Calculations on the reaction O-SbCl2* + H2O + H2O → O-SbCl(OH)* + HCl + H2O (co-reactant's ligand exchange; following O-H* + SbCl3 → O-SbCl2* + HCl; the grafted Sb is bonded to one O of the surface) on hydroxylated (101) surface of α-cristobalite SiO2, 4.9 OH nm⁻², all single silanols (1.63 nm² surface cell) with ωB97M-V//r²SCAN+rVV10 (remark: not checked against measurements) yield a co-adsorption energy of both molecules before reaction (negative if bound) of -1.16 eV, a reaction energy (from the separated reactants to the separated products) of 0.54 eV, a reaction energy (from the separated reactants to the separated products, at the best site found) of 0.34 eV, a reaction energy (from the separated reactants to the adsorbed products, before desorption) of -0.57 eV and a desorption energy of both gaseous products of 1.11 eV.
Calculations on InAlP2 (P-4m2) with Be on 6.25% of the In sites (6.8×10²⁰ cm⁻³) (ordered alloy, periodic array of neutral dopants, at the undoped r2SCAN lattice, no spin-orbit coupling) with r2SCAN meta-GGA (remark: not checked against measurements) yield a dopant scattering potential for holes (rms matrix element times cell volume, between states 0.55 Å⁻¹ apart and 0.19 eV from the band edge) of 22 eV Å³.
Calculations on the V_Hf–B complex in hafnium carbide [Fm-3m, cubic] with PBEsol on rescaled r²SCAN geometries (remark: not checked against measurements; the lone vacancy reconstructs, with host C displaced off the lattice sites) yield a log10 of the vacancies per host atom needed to trap half of the B (100 °C) of -70.1, a log10 of the vacancies per host atom needed to trap half of the B (400 °C) of -38.7 and a log10 of the vacancies per host atom needed to trap half of the B (800 °C) of -24.2.
Calculations on thermal ALD of Rh on Rh(211) from Rh(hfac)(CO)2, then CH3OH (doses: 10 Pa for 2 s then 100 Pa for 10 s, with 5 s purges, hfac: hexafluoroacetylacetonate) with a mean-field microkinetic model on r²SCAN+rVV10//rev-vdW-DF2 (worse than guessing on published processes) (remark: this model missed its lab check; every site acts as a step edge in the model; the precursor already loosens a ligand as it lands; the model has no sink for the precursor's carbon, so any that stays limits growth; the slab's lower magnetic state isn't used; no growth of Rh, with solid C favoured; that may be false, as this functional puts deposition too far uphill) yield a net Rh growth per cycle (100 °C) of 0.0055 atoms/nm², a net Rh growth per cycle (200 °C) of 0.00 atoms/nm², a net Rh growth per cycle (300 °C) of 0.0057 atoms/nm² and a net Rh growth per cycle (400 °C) of 0.0066 atoms/nm².
With r²SCAN on r²SCAN+rVV10 geometries, we obtain for an I atom (bonded to Si, and to 2 Co of the surface; one of 2 alike) of intact adsorbed SiH2I2 on Co(0001) (clean surface) (1.19 nm⁻² coverage) (remark: at best metastable, as a reacted form is lower) a Bader charge of I (ground state) of -0.38 e, a Bader charge of I (with the core hole, counting its charge) of -0.05 e and an adsorbate's gain of Bader electrons with the core hole (which overstates the charge transfer) of 0.84.
Calculations on a Ga atom (with a share of the trapped electrons; neighbours O at 1.94, 2.00, 2.01 and 2.20 Å; nearest metal Ga at 2.54 Å; 3.38 Å from the defect) at interstitial H (charge -1; as a hydroxyl; nearest metals Ga at 2.4 Å, Ga at 2.5 Å, Ga at 2.5 Å, Ga at 2.7 Å and Ga at 2.8 Å) in indium gallium oxide (amorphous, 1 In per 5 Ga) with HSE06 on r²SCAN geometries (remark: such values missed their lab check; a learned potential made the glass; metals trap two of the electrons, and in HSE06 such forms are almost never as stable as charge +1) yield a quadrupole coupling C_Q of ⁷¹Ga of -14.6 MHz and a field-gradient asymmetry η of 0.13.
With LAK on r²SCAN geometries, we obtain for an O atom (bonded to 2 Ga and 1 Zn; 2.48 Å from the defect) at interstitial H (charge -1; as H on metal; nearest metals Zn at 1.6 Å, Ga at 1.8 Å, Zn at 2.4 Å, Ga at 3.0 Å and Zn at 3.1 Å) in gallium zinc oxide (amorphous, 1 Ga per 1 Zn) (remark: such values missed their lab check; a learned potential made the glass; usually not the lowest form at this charge) a quadrupole coupling C_Q of ¹⁷O of 4.13 MHz.
With optB88-vdW//rev-vdW-DF2, we obtain for the dissociation of SiH2I* into SiH2* and I* on the Si-terminated HfSi(210) surface (lattice parameters b < c < a) (remark: not checked against measurements) a reaction energy (each species adsorbed separately) of -0.26 eV.
Calculations on an O atom (bonded to 3 In; to 4 In without the defect; 1.62 Å from the defect) at interstitial H (charge +1; as a hydroxyl; nearest metals Zn at 2.4 Å, In at 2.6 Å, In at 2.7 Å, In at 2.8 Å and Zn at 2.8 Å) in indium zinc oxide (amorphous, 5 In per 1 Zn) with LAK on r²SCAN geometries (remark: such values missed their lab check; a learned potential made the glass) yield a quadrupole coupling C_Q of ¹⁷O of 3.64 MHz.
Calculations on decohesion at a (111) layer of indium atoms substituting for copper in copper [Fm-3m, cubic] (1 In per primitive in-plane unit cell (planar density 18.09 × 10¹⁴ cm⁻²), electrically neutral cell, fracture plane between layers originally 2.06 Å apart) with RPBE on rescaled r²SCAN geometries (remark: not checked against measurements) yield a change in the rigid work of separation per In atom (from the pure crystal's) of -0.53 eV, a peak traction (in rigid separation, estimated at r2SCAN's peak opening) of 6.28 GPa and a relative change in the peak traction (from the pure crystal's, estimated at r2SCAN's peak opening) of -63.7 %.
Calculations on solute Cr atoms in tantalum carbide [Fm-3m, cubic] (Δμ_i ≤ 0 and vacancy E_f ≥ 0 as the only bounds on the rich limits, no limits from other compounds) with r2SCAN meta-GGA (remark: not checked against measurements) yield an equilibrium activation energy of diffusion as an interstitial, from its most stable site (Ta-rich) of 8.02 eV and an equilibrium activation energy of diffusion as an interstitial, from its most stable site (C-rich) of 8.65 eV.
With r²SCAN on HSE06 geometries, we obtain for a Fe-on-Ga substitution complexed with a S-on-O substitution in beta-gallium(III) oxide [C2/m, monoclinic] (charge +2, spin 5/2, on the O site with 3 Ga at a mean 1.91 Å and the Ga site with 6 O at a mean 2.00 Å, about C1 symmetry, nucleus: O with 3 Ga at 1.88 to 2.11 Å and 1 Fe at 1.95 Å, 1.95 Å from the atom with the most spin) a quadrupole coupling eQVzz/h of ¹⁷O of -2.35 MHz and a net spin on the atom (in its Voronoi cell) of 0.154 electrons.
With HSE06 on r²SCAN geometries (VASP), we obtain for sodium interstitial at an intrinsic-type stacking fault with (111) fault plane in carbon [Fd-3m, cubic] (+1 charge state, referenced to its preferred site in the bulk) (remark: not checked against measurements) a site energy (1.0 Å from the fault's middle, beside 6 C) of -3.124 eV.
Calculations on the aqueous cleavage of the Si-Ge bond of SiH2-Ge on an edge of a ten-atom cage cut from silicon and capped with H, as on a (100) face, with Si elsewhere (a cluster model of SiGe) by HF (3 additional explicit H₂O, etchant at 1 mol L⁻¹, associative reaction path) with ωB97M-V/SMD//B3LYP-D4 (remark: this method missed its lab check; rough, as its top isn't a saddle; ωB97M-V's barriers for Ge and SiGe are far above those from measured etch rates) yield a Gibbs energy barrier at 25 °C (largest rise from the reactants or any minimum reached first) of 94.6 kJ/mol, a log10 of the Eyring rate per bond in s⁻¹ (25 °C, 1 mol/L of etchant) of -3.8 and a log10 of the second-order Eyring rate constant per bond in L mol⁻¹ s⁻¹ (25 °C, dilute limit) of -3.8.
With PBEsol ΔSCF on r²SCAN geometries, we obtain for a Ti atom (bonded to 3 N at 1.99 to 2.08 Å, 2 O at 2.17 to 2.27 Å and 1 Cl at 2.45 Å; bonded to the added Cl; in the electrode's outer plane that the polarization points towards) at interstitial Cl (1.5 Å into the orthorhombic Hf0.5Zr0.5O2 from the electrode's outer plane that the polarization points towards) in a stack of orthorhombic-phase Hf0.5Zr0.5O2 with TiN(111) top and bottom electrodes and 5.6 O atoms added per nm² (remark: atoms' shifts narrowly missed their lab check; one small model of the interface; the oxide has a head-to-head domain wall; includes a wider rearrangement of the stack; atoms move off their sites) a core-level Ti 2p3/2 binding energy (from the Fermi level, calibrated to one measured line) of 455.12 eV, a core-level Ti 2p binding-energy shift (relative to the mean line inside the electrode without the defect) of -0.48 eV, an initial-state part of the Ti 2p shift (relative to the mean line inside the electrode without the defect) of -0.34 eV and a final-state (screening) part of the Ti 2p shift (relative to the mean line inside the electrode without the defect) of -0.14 eV.
Calculations on Ga on Zr's site next to Hf on Zr's site in monoclinic ZrO2 [P21/c] (charge 0, spin 1/2, about C1 symmetry) with HSE06 hybrid DFT (remark: a lower, rearranged state exists) yield a net spin on all the Ga atoms of -0.01 electrons, a net spin on all the Hf atoms of 0.00 electrons, a net spin on all the O atoms of 1.03 electrons and a net spin on all the Zr atoms of -0.03 electrons.
Calculations on an interstitial H defect in the near-interface region of an amorphous HfO2/monolayer WS2 stack (0.4 Å deep on the ML WS2 side of interface 1, +1 charge state bonded to 1 O, -1 charge state bonded to 1 Hf) with TASK (remark: one site in one model; a metastable level in HSE06; its depth differs with its charge; the same calculation in HSE06 missed its lab check) yield a transition level above valence band of monolayer WS2 (0/-1) of 0.59 eV.
Calculations on a Zn atom (bonded to 4 O; 3.88 Å from the defect) at an O vacancy holding one H (charge +1; as H on metal; the missing O was bonded to 1 Ga and 2 Zn; nearest metals Ga at 1.7 Å, Zn at 1.9 Å, Zn at 2.1 Å, Ga at 3.2 Å and Zn at 3.2 Å) in amorphous Ga-Zn oxide (Ga:Zn = 1:5) with HSE06 on r²SCAN geometries (remark: such values missed their lab check; a learned potential made the glass; the sign means little, as η is near 1) yield a quadrupole coupling C_Q of ⁶⁷Zn of 18.7 MHz.
With DFT (PBEsol), we obtain for the band of the Si-H stretch of SiH bonded to three Ru (one mode per cell) at the reacting site before the step SiH3* → SiH2* + H* (earlier: SiH4 dissociates at its bond to H) on bare Ru(0001) (1.0 nm² cell) (remark: not checked against measurements; other bonds also changed, which the equation doesn't show) an infrared intensity (per cell, field normal to the surface) of 24 km/mol.
With r²SCAN+rVV10, we obtain for the reaction N-H* + SnMe(NMe2)3 → N-SnMe(NMe2)2* + HNMe2 (first ligand exchange) on (0001) surface of β-Si3N4 covered with NH2 (6.0 nm⁻²) and NH (6.0 nm⁻²) (1.50 nm² supercell) a zero-point correction to the activation barrier (from the adsorbed state) of -0.09 eV, a zero-point correction to the transition-state energy (relative to the separated reactants) of -0.06 eV, a zero-point correction to the adsorption energy before reaction of 0.02 eV and a zero-point correction to the reaction energy (from the separated reactants to the separated products) of 0.00 eV.
With r²SCAN ΔSCF on HSE06 geometries, we obtain for an N atom (bonded to 1 Al at 1.89 Å and 3 Ga at 1.95 to 1.96 Å; 3.3 Å from the defect's centre; 4.1 Å into the Al0.25Ga0.75N from the interface at the N face (000-1) of GaN) at an N vacancy (charge 0; spin moment 1 μB; 4.1 Å into the Al0.25Ga0.75N from the interface at the N face (000-1) of GaN) in a stack of Al0.25Ga0.75N coherently grown on (0001)-oriented GaN (remark: atoms' shifts narrowly missed their lab check; one small model of the interface; the alloy is an ordered stand-in; the mean of any spin-split line) a core-level N 1s binding-energy shift (relative to the same atom without the defect) of -0.18 eV.
Calculations on the aqueous conversion of [In(C3H4N2)2(OH)(H2O)3]²⁺ (octahedral, singlet, ligand bound by 2 ring N, protonated at ring N ×2) to [In(C3H4N2)2(OH)(H2O)2]²⁺ (trigonal bipyramidal, singlet, ligand bound by 2 ring N, protonated at ring N ×2) (balanced by liquid water; ligand, in any protonation state: imidazole) with LC-ωPBE-D3(BJ)/SMD//B3LYP-D4 with no outer waters (remark: not checked against measurements) yield a standard Gibbs energy change at 25 °C of 8.9 kJ/mol.
With TASK on r²SCAN+rVV10 geometries, we obtain for a Pca2_1 Hf0.5Zr0.5O2(111) ferroelectric capacitor with Pt(111) electrodes under short-circuit boundary conditions (6 cation planes thick, ordered alloy, fcc Pt strained to fit the film, abrupt single-domain model, polarization counted from cubic fluorite, with 1/2 N added for each outermost cation at its top interface, polarized toward the top interface) (remark: the same calculation in HSE06 missed its lab check; an electrode reconstructed) an electron barrier (interface that the polarization points away from) of 2.86 eV, an electron barrier (interface that the polarization points toward) of 2.52 eV, a hole barrier (interface that the polarization points away from) of 2.49 eV and a hole barrier (interface that the polarization points toward) of 2.83 eV.
With HSE06 at r²SCAN's lattice, we obtain for an O-on-As substitution complexed with a Si-on-Ga substitution in gallium arsenide (charge 0, Cs symmetry, local vibrational mode: the 3rd highest of 4) a harmonic wavenumber (64-site cell, one k-point) of 375 cm-1.
With r²SCAN on HSE06 geometries, we obtain for a Nb-on-Hf substitution complexed with a Sc-on-Hf substitution in m-hafnia (charge -1, spin 1/2, about C1 symmetry, nucleus: Sc with 7 O at 2.06 to 2.31 Å, part of the defect, 3.85 Å from the atom with the most spin) a net spin on the atom (in its Voronoi cell) of 0.006 electrons.
Calculations on the CCHCH2CHCCH2CH2CO + O → CCHCH2CHCCHCH2CO + OH reaction with all species adsorbed on Pt(111) with rev-vdW-DF2 yield a C-H distance in the transition state (breaking bond) of 1.47 Å, a H-O distance in the transition state (forming bond) of 1.23 Å, a magnitude of the transition state's imaginary frequency (rigid slab) of 1509 cm-1, a net Bader charge on the adsorbate in the transition state of -0.75 e and a zero-point correction to the forward barrier of -0.18 eV.
With r²SCAN+rVV10, we obtain for a zero-bias MIM junction of FE ZrO2(001) (Pca2_1) with Mo(110) on both sides (8 cation planes thick, bcc Mo strained to fit the film, abrupt single-domain model, polarization counted from cubic fluorite, with 1 O added for each outermost cation at its top interface, polarized toward the top interface) (remark: not checked against measurements; an energy is sensitive to the k-mesh; includes any change in the interface's reconstruction) an energy change from the stoichiometric interface (relative to O2 at 0 K, uncorrected) of -4.30 eV per O added.
With r2SCAN meta-GGA, we obtain for oxygen vacancy (V_O) close to the interface between amorphous HfO2 and amorphous SiO2 (model 2) (1.0 Å into the amorphous HfO2 from interface 1, total charge +2, reaction: H in the O vacancy + H on a nearby anion → the vacancy + H2) (remark: one path at one site in one model; the reactants have a lower arrangement; not checked against measurements) a forward barrier of 0.63 eV and a reaction energy (final less initial state) of 0.51 eV.
Calculations on near-interface oxygen vacancy in a-HfO2/a-Al2O3 (d = 0.1 Å from interface 1 into a-Al2O3, first shell 1 Al / 2 Hf, E_F = E_V (a-HfO2), μ ref. O2 molecule) with HSE06 hybrid DFT (remark: one site in one model; the defect moves or rebonds away from this site; a lower structure may be missing; not checked against measurements) yield a formation energy (charge +2) of -3.10 eV.
Calculations on the reaction CH2C* → CHC* + H* on Al-terminated D023-ZrAl3(110) with RPBE//rev-vdW-DF2 (remark: not checked against measurements) yield a reaction energy (each species adsorbed separately) of 0.60 eV.
With r²SCAN+rVV10, we obtain for a freestanding (101)-oriented Hf0.5Zr0.5O2 thin film 8 cation layers thick, cut from the ferroelectric orthorhombic Pca2_1 phase (c-axis polarization, plane-by-plane Hf/Zr alternation, top and bottom each with 1 × (2 Cl in place of one O) per 37 Å² cell) (remark: not checked against measurements; it may have no barrier to the lower form; only metastable) a mean bond length of O bound to 3 cations (at the polarization's positive face) of 2.08 Å and a mean Bader charge of O bound to 3 cations (at the polarization's positive face) of -1.31 e.
With r²SCAN on HSE06 geometries, we obtain for a Mg-on-Si substitution complexed with a vanadium-on-Si substitution in 4H-silicon carbide [P6_3mc, hexagonal] (4H polytype, charge -2, spin 1/2, on the quasi-cubic site of Si and the quasi-cubic site of Si, about C1 symmetry, nucleus: C with 2 Si at 1.81 to 1.82 Å, 1 V at 1.85 Å and 1 Mg at 2.11 Å, 1.85 Å from the atom with the most spin) (remark: in a test radical the isotropic part was over 25% off the all-electron value) an isotropic ¹³C hyperfine coupling a of -25.8 MHz and an axial ¹³C hyperfine coupling b (A∥ = a + 2b) of -5.18 MHz.